First-principles data

Q: What does r2SCAN give for V3FeAs4 (Pm)?
A: The average Bader charge of V is 1.13 e, the average Bader charge of Fe is 0.58 e and the average Bader charge of As is -0.99 e.

Task: estimate the r2SCAN+rVV10 result for C12H20Ge2O2 (P21/c).
Answer: average Bader charge of Ge 1.59 e, average Bader charge of H 0.04 e, average Bader charge of C -0.14 e and average Bader charge of O -1.15 e

Task: estimate the r2SCAN+U result for Ba(VO)2(HSeO3)2(SeO3)2 (P21/c).
Answer: average Bader charge of Ba 1.71 e, average Bader charge of V 2.15 e, average Bader charge of H 0.65 e, average Bader charge of Se 2.11 e and average Bader charge of O -1.12 e

Task: estimate the r2SCAN result for Zr2PdGa (Amm2).
Answer: average Bader charge of Zr 1.41 e, average Bader charge of Pd -1.62 e and average Bader charge of Ga -1.20 e

Q: What does r2SCAN give for Ca2Cu4In3 (Cmce)?
A: The average Bader charge of Ca is 1.35 e, the average Bader charge of Cu is -0.53 e and the average Bader charge of In is -0.19 e.

Task: estimate the r2SCAN result for Ti2O(PO4)2·H2O (P21).
Answer: average Bader charge of Ti 2.42 e, average Bader charge of H 0.64 e, average Bader charge of P 3.91 e and average Bader charge of O -1.39 e

Q: What does r2SCAN give for Ba2RhPd4Sb3 (P-4m2)?
A: The average Bader charge of Ba is 1.29 e, the average Bader charge of Rh is -0.28 e, the average Bader charge of Pd is -0.55 e and the average Bader charge of Sb is -0.04 e.

Q: What does r2SCAN+rVV10 give for C15H17NO4 (P21)?
A: The average Bader charge of C is 0.33 e, the average Bader charge of H is 0.06 e, the average Bader charge of O is -1.18 e and the average Bader charge of N is -1.11 e.